Simulation summary

[r²SCAN+rVV10] Tl₅AtCl₄ (space group C2/m): nearest neighbours (Tl–Cl) = 3.05 Å, nearest neighbours (Tl–At) = 3.48 Å
[r²SCAN+U+rVV10] Cs₂KVBr₆ (space group Fm-3m): nearest neighbours (V–Br) = 2.54 Å, nearest neighbours (K–Br) = 3.05 Å, nearest neighbours (Cs–Br) = 3.97 Å
[r²SCAN+U] KCe₃Br₈ (space group C2/m): nearest neighbours (Ce–Br) = 2.96 Å, nearest neighbours (K–Br) = 3.28 Å
[r²SCAN] KIn₃S₅ (space group C2/m): nearest neighbours (In–S) = 2.47 Å, nearest neighbours (K–S) = 3.20 Å
[r²SCAN+U] perovskite thulium cobaltite: nearest neighbours (Co–O) = 1.91 Å, nearest neighbours (Tm–O) = 2.18 Å
[r²SCAN+rVV10] C₁₈H₁₇NO₂S (space group P2₁): nearest neighbours (H–N) = 1.01 Å, nearest neighbours (C–H) = 1.08 Å, nearest neighbours (C–O) = 1.22 Å, nearest neighbours (C–C) = 1.37 Å, nearest neighbours (C–S) = 1.77 Å
[r²SCAN] Sn₂(SO₄)₃ (space group P-1): nearest neighbours (S–O) = 1.43 Å, nearest neighbours (Sn–O) = 2.03 Å
[r²SCAN+rVV10] C₇H₁₀OS₄Si (space group P-1): nearest neighbours (H–C) = 1.09 Å, nearest neighbours (C–O) = 1.21 Å, nearest neighbours (C–C) = 1.36 Å, nearest neighbours (C–S) = 1.74 Å, nearest neighbours (Si–C) = 1.86 Å
[r²SCAN+rVV10] BaCa₂CdCl₈ (space group P2/m): nearest neighbours (Cd–Cl) = 2.61 Å, nearest neighbours (Ca–Cl) = 2.72 Å, nearest neighbours (Ba–Cl) = 3.01 Å
[r²SCAN] Hf₂NiGa₃ (space group Cm): nearest neighbours (Ni–Ga) = 2.35 Å, nearest neighbours (Hf–Ga) = 2.81 Å
[r²SCAN] Sc₅NiPd₂ (space group Pbam): nearest neighbours (Sc–Ni) = 2.48 Å, nearest neighbours (Sc–Pd) = 2.69 Å
[r²SCAN] BaIr3Ga2 (space group P6/mmm): nearest neighbours (Ir–Ga) = 2.54 Å, nearest neighbours (Ba–Ga) = 3.31 Å
[r²SCAN+rVV10] La₆P₂SBr₃ (space group C2/m): nearest neighbours (La–P) = 2.87 Å, nearest neighbours (La–S) = 2.87 Å, nearest neighbours (La–Br) = 3.21 Å
[r²SCAN+rVV10] Ba₂YPd₃Sb₄ (space group P-4m2): nearest neighbours (Pd–Sb) = 2.71 Å, nearest neighbours (Y–Sb) = 2.96 Å, nearest neighbours (Ba–Sb) = 3.61 Å
[r²SCAN+rVV10] IrIn6Sb2 (space group P-62m): nearest neighbours (Ir–In) = 2.81 Å, nearest neighbours (In–Sb) = 3.02 Å
[r²SCAN] Na₂ScOsO₆ (space group C2/m): nearest neighbours (Os–O) = 1.87 Å, nearest neighbours (Sc–O) = 2.07 Å, nearest neighbours (Na–O) = 2.37 Å